Simulation summary

formula, symmetry, system, experimental value, theory, calculated E_gap [eV]
PdPt5Ag2, Immm, "+1.6% uniaxial strain along [001], other dimensions held", -, HISS, 0.0
PtNi5, P4/mmm, on the lattice of CoNi5, -, PBEsol+DMFT, 0.0
Ti3Mo2Zn, Cmmm, -, -, LDA (VWN), 0.0
B-V2O5, C2/c, +3% shear strain between [001] and [010], unstrained V2O5 (Pmmn): band gap 2.3 eV, GW (G0W0@HSE06), 2.8
pyrochlore lutetium dititanate, -, -, -, HSE06, 4.3
Ga3PAs2, I-4m2, -, -, HSE06, 1.8
CaIn4Sb2, C2/m, -, -, HSE06, 0.0
Ni4Zn3Al, I4/mmm, at 7.5 GPa, -, WC, 0.0